[DFT (r2SCAN)] Cu2Au3Zn2 (space group C2/m): ⟨V_Bader⟩(Cu) = 11.9 Å3, ⟨V_Bader⟩(Au) = 19.7 Å3, ⟨V_Bader⟩(Zn) = 12.2 Å3
[r2SCAN+U] Fe₅O₃F₇ (space group C2): ⟨V_Bader⟩(Fe) = 8.5 Å3, ⟨V_Bader⟩(O) = 13.6 Å3, ⟨V_Bader⟩(F) = 12.7 Å3
[r2SCAN+rVV10] ZrH₂Cl₆ (space group C2/c): ⟨V_Bader⟩(Zr) = 12.0 Å3, ⟨V_Bader⟩(H) = 4.1 Å3, ⟨V_Bader⟩(Cl) = 31.3 Å3
[DFT (r2SCAN)] Mg₆NiAu₅ (space group Cmmm): ⟨V_Bader⟩(Mg) = 5.6 Å3, ⟨V_Bader⟩(Ni) = 21.8 Å3, ⟨V_Bader⟩(Au) = 29.4 Å3
[DFT (r2SCAN)] Pt2InSi2 (space group C2/m): ⟨V_Bader⟩(Pt) = 21.4 Å3, ⟨V_Bader⟩(In) = 17.5 Å3, ⟨V_Bader⟩(Si) = 12.7 Å3
[DFT (r2SCAN)] CuTa₄Te₄Se₄ (space group F4̄3m): ⟨V_Bader⟩(Cu) = 16.5 Å3, ⟨V_Bader⟩(Ta) = 15.0 Å3, ⟨V_Bader⟩(Te) = 32.3 Å3, ⟨V_Bader⟩(Se) = 28.5 Å3
[r2SCAN+rVV10] BaSrNiIr (space group R3m): ⟨V_Bader⟩(Ba) = 40.7 Å3, ⟨V_Bader⟩(Sr) = 35.7 Å3, ⟨V_Bader⟩(Ni) = 19.3 Å3, ⟨V_Bader⟩(Ir) = 30.2 Å3
[DFT (r2SCAN)] GdRh₃B (space group Pm3̄m): ⟨V_Bader⟩(Gd) = 15.1 Å3, ⟨V_Bader⟩(Rh) = 17.3 Å3, ⟨V_Bader⟩(B) = 6.7 Å3
[DFT (r2SCAN)] Fe₂Pd₆Pt (space group P2₁/c): ⟨V_Bader⟩(Fe) = 10.3 Å3, ⟨V_Bader⟩(Pd) = 15.7 Å3, ⟨V_Bader⟩(Pt) = 17.8 Å3
[r2SCAN+rVV10] Sr₆PdP₂N (space group P2₁/c): ⟨V_Bader⟩(Sr) = 21.8 Å3, ⟨V_Bader⟩(Pd) = 43.9 Å3, ⟨V_Bader⟩(P) = 44.9 Å3, ⟨V_Bader⟩(N) = 23.0 Å3
[DFT (r2SCAN)] Ti₄Al₂ON (space group P3̄m1): ⟨V_Bader⟩(Ti) = 10.7 Å3, ⟨V_Bader⟩(Al) = 19.9 Å3, ⟨V_Bader⟩(O) = 10.3 Å3, ⟨V_Bader⟩(N) = 10.9 Å3
[r2SCAN+rVV10] Rb₂Si₂S₅ (space group C2/c): ⟨V_Bader⟩(Rb) = 28.2 Å3, ⟨V_Bader⟩(Si) = 5.7 Å3, ⟨V_Bader⟩(S) = 35.6 Å3
[DFT (r2SCAN)] Zr₃Fe₂Ge₄ (space group C2/m): ⟨V_Bader⟩(Zr) = 14.8 Å3, ⟨V_Bader⟩(Fe) = 13.3 Å3, ⟨V_Bader⟩(Ge) = 20.0 Å3
[DFT (r2SCAN)] Cr₂MnRh₆ (space group C2/m): ⟨V_Bader⟩(Cr) = 10.0 Å3, ⟨V_Bader⟩(Mn) = 10.6 Å3, ⟨V_Bader⟩(Rh) = 15.3 Å3
[DFT (r2SCAN)] Mn₄GaSe₈ (space group F4̄3m): ⟨V_Bader⟩(Mn) = 10.9 Å3, ⟨V_Bader⟩(Ga) = 15.3 Å3, ⟨V_Bader⟩(Se) = 28.6 Å3
[DFT (r2SCAN)] ZrTiRu (space group Cmcm): ⟨V_Bader⟩(Zr) = 14.9 Å3, ⟨V_Bader⟩(Ti) = 13.5 Å3, ⟨V_Bader⟩(Ru) = 23.3 Å3
[DFT (r2SCAN)] Ti₆NbZn (space group P4/mmm): ⟨V_Bader⟩(Ti) = 14.7 Å3, ⟨V_Bader⟩(Nb) = 26.1 Å3, ⟨V_Bader⟩(Zn) = 21.6 Å3
[DFT (r2SCAN)] Ca3Cu2Si3 (space group Cmcm): ⟨V_Bader⟩(Ca) = 14.2 Å3, ⟨V_Bader⟩(Cu) = 20.1 Å3, ⟨V_Bader⟩(Si) = 28.0 Å3
[DFT (r2SCAN)] TaW5 (space group C2/m): ⟨V_Bader⟩(Ta) = 14.1 Å3, ⟨V_Bader⟩(W) = 16.6 Å3
[r2SCAN+rVV10] C28H22N4O2 (space group P-1): ⟨V_Bader⟩(C) = 10.5 Å3, ⟨V_Bader⟩(H) = 6.1 Å3, ⟨V_Bader⟩(O) = 17.4 Å3, ⟨V_Bader⟩(N) = 13.7 Å3
[DFT (r2SCAN)] BaCa₂(PO₄)₂ (space group R3̄): ⟨V_Bader⟩(Ba) = 21.4 Å3, ⟨V_Bader⟩(Ca) = 12.0 Å3, ⟨V_Bader⟩(P) = 2.8 Å3, ⟨V_Bader⟩(O) = 14.0 Å3
[DFT (r2SCAN)] SrRh₄P₂ (space group P4₂/mnm): ⟨V_Bader⟩(Sr) = 15.6 Å3, ⟨V_Bader⟩(Rh) = 15.9 Å3, ⟨V_Bader⟩(P) = 14.9 Å3
[DFT (r2SCAN)] La₂(HPO₃)₃ (space group Pnma): ⟨V_Bader⟩(La) = 17.9 Å3, ⟨V_Bader⟩(H) = 9.3 Å3, ⟨V_Bader⟩(P) = 3.7 Å3, ⟨V_Bader⟩(O) = 15.4 Å3
[DFT (r2SCAN)] SrRuIrGe₂ (space group I4̄m2): ⟨V_Bader⟩(Sr) = 17.7 Å3, ⟨V_Bader⟩(Ru) = 19.4 Å3, ⟨V_Bader⟩(Ir) = 22.5 Å3, ⟨V_Bader⟩(Ge) = 18.0 Å3